BLYP gives Mg1 Pd5 Sn1 (space group P4/mmm, tetragonal) an average DOS within approximately ±0.2 eV of the Fermi level of 0.567 states/eV per atom. MS1 predicts that Co2 Cu2 Fe3 (space group C2/m, monoclinic) has an average DOS within approximately ±0.2 eV of the Fermi level of 0.545 states/eV per atom, a spin polarisation of the electronic states near the Fermi level of -41.23 % and a largest local spin magnetic moment μ_spin of 2.675 Bohr magnetons. vdW-DF-cx gives Al4 N2 P1 Sb1 (space group Cm, monoclinic) an average DOS within approximately ±0.2 eV of the Fermi level of 0.212 states/eV per atom. r²SCAN predicts that Hf2 In1 O1 (space group P63/mmc, hexagonal) has an average DOS within approximately ±0.2 eV of the Fermi level of 0.573 states/eV per atom. vdW-DF2 gives C4 Cr4 Sc1 (space group I4/m, tetragonal) an average DOS within approximately ±0.2 eV of the Fermi level of 0.783 states/eV per atom. Experiment gives unstrained MnS2 (pyrite, Pa-3) an ordered moment of 5 μB (for Mn). optPBE-vdW gives MnS2 (space group P63mc) (-3.6% biaxial strain in the (0001) plane) an average DOS within approximately ±0.2 eV of the Fermi level of 0.423 states/eV per atom, a spin polarisation of the electronic states near the Fermi level of -22.94 %, a largest local spin magnetic moment μ_spin of 2.682 Bohr magnetons and an average of the two in-plane principal stresses (tension taken as positive) of -3.559 GPa. PBEsol+D3(BJ) predicts that NaCl-type tin antimonide has an average DOS within approximately ±0.2 eV of the Fermi level of 0.411 states/eV per atom and a ⟨v_F⟩ of 14.12 10⁵ m/s. TASK predicts that Cr1 Sn2 (space group P6222, hexagonal) has an average DOS within approximately ±0.2 eV of the Fermi level of 0.473 states/eV per atom, a spin polarisation of the electronic states near the Fermi level of 16.10 % and a largest local spin magnetic moment μ_spin of 4.178 Bohr magnetons. revTPSS predicts that rhombohedral perovskite LaCuO3 (-3% uniaxial deformation along [0001]) has an average DOS within approximately ±0.2 eV of the Fermi level of 0.267 states/eV per atom. WC gives Au2 Nb1 Zn1 (space group Fm-3m, cubic) (in the unit cell of NbRh2Zn) an average DOS within approximately ±0.2 eV of the Fermi level of 0.535 states/eV per atom and a ⟨v_F⟩ of 4.900 10⁵ m/s. LDA predicts that Ba1 Cu2 Mg1 P2 (space group P-3m1, trigonal) (under biaxial strain of +1.5% in the (10-10) plane) has an average DOS within approximately ±0.2 eV of the Fermi level of 0.123 states/eV per atom. BEEF-vdW gives Co1 Fe6 (space group R-3m, rhombohedral) (under an applied pressure of 4.5 GPa) an average DOS within approximately ±0.2 eV of the Fermi level of 0.764 states/eV per atom, a spin polarisation of the electronic states near the Fermi level of 32.28 % and a largest local spin magnetic moment μ_spin of 2.464 Bohr magnetons. LDA predicts that Co1 Ge1 Ni3 Si3 (space group R3, rhombohedral) (+3% equibiaxial strain in (0001), other strain components zero) has an average DOS within approximately ±0.2 eV of the Fermi level of 0.435 states/eV per atom. r²SCAN predicts that HfTi2C4 (space group Immm) (on the lattice of HfTi2B4) has an average DOS within approximately ±0.2 eV of the Fermi level of 0.396 states/eV per atom. GAM gives Ca2IrGaO6 (space group C2/m) (+1.5% biaxial strain in the (010) plane, other dimensions held) an average DOS within approximately ±0.2 eV of the Fermi level of 0.411 states/eV per atom, a spin polarisation of the electronic states near the Fermi level of -90.94 % and a largest local spin magnetic moment μ_spin of 1.048 Bohr magnetons. PBEsol+SOC predicts that Au1 Ni1 (space group R-3m, rhombohedral) has an average DOS within approximately ±0.2 eV of the Fermi level of 1.297 states/eV per atom, a largest local spin magnetic moment μ_spin of 0.412 Bohr magnetons and a largest magnitude of the atomic orbital moment μ_L of 0.051 Bohr magnetons.